Computed values

PET-OMat-S (machine-learned potential) run on In2Ga3P5 in Cm finished: bulk modulus = 68 GPa
HSE06 run on PtS2 in P21/c, No. 14 finished: theoretical band gap = 2.4 eV; vs observed: PtS2 (P-3m1): band gap = 0.95 eV
PET-MAD-S 1.6+D3(BJ) (machine-learned potential) run on GeH3BrClF in Pnma finished: lowest optical phonon at the zone centre (negative if imaginary) = 26.32 cm⁻¹
MS-PBEl run on rutile VO2, shear strain of +2.4% between the [110] and [001] directions finished: density of states within about 0.2 eV of the Fermi level = 0.423 states/eV per atom, spin polarisation near the Fermi level = 100 %, largest spin moment on one atom = 1.129 μB
HSE06 run on La2Co2PbGe3Si2 in Ima2 finished: theoretical band gap = 0.0 eV
PBEsol run on Pu2Ir in P-62m, No. 189 finished: net moment = 3.7 μB/atom
rev-vdW-DF2 run on Hf3SnSe7Te in P3m1, No. 156, ε_biax = +2.4% in the (0001) plane finished: energy relative to the unstrained cell = 10.53 meV/atom, mean in-plane stress, positive in tension = 2.709 GPa
PBEsol run on Ga2AsSb in Aem2, No. 39 (remark: doubtful: the gap is so narrow that the bands may be crossed or inverted) finished: theoretical smallest direct gap = 0.040 eV; vs observed: GaAs0.5Sb0.5 (alloy, F-43m): band gap = 0.81 eV
r2SCAN+rVV10 run on CoNi2Cu3Al6 in Pm, No. 6 (remark: doubtful: it includes the strain energy of another functional's geometry) finished: energy of formation = -0.4 eV/atom
HSE06 run on Ta2HfGe3C6 in P3m1, No. 156 finished: energy of formation = 0.3 eV/atom
PBEsol run on Cs2NiF5 in P4/mmm, No. 123 finished: energy of formation = -2.3 eV/atom
PET-OMat-S (machine-learned potential) run on CoNi5 in C2/m (remark: without LO-TO splitting) finished: top optical phonon = 296 cm-1
mTASK run on HfVSnS6 in P3m1, No. 156, ferromagnetic (10-10) sheets with alternating magnetization finished: density of states within about 0.4 eV of the Fermi level = 0.259 states/eV per atom, largest spin moment on one atom = 1.465 μB
PBEsol run on ZnCl2, ultrathin sheet finished: lattice constant a = 3.514 Å, mean distance to the nearest neighbour = 2.444 Å, height between the outermost atoms = 2.726 Å, shortest distance from Cl to its first shell of neighbours = 2.444 Å, longest distance from Cl to its first shell of neighbours = 2.444 Å
r2SCAN run on Cs3SbBr6 in Fm-3m, No. 225 finished: volume = 47 Å³/atom
PBEsol run on LuSbO3 in R3m, No. 160 finished: static permittivity = 9